Computed values

HSE06 gives rhombohedral Ag2MgMn2O6 (No. 148) a maximum atom-resolved spin moment of 3.022 Bohr magnetons. LDA predicts that cubic Ba2BrLiO6 (No. 225) (remark: doubtful: the gap is so narrow that the bands may be inverted) has an orientationally averaged effective hole mass (harmonic average) of 1.389 m₀.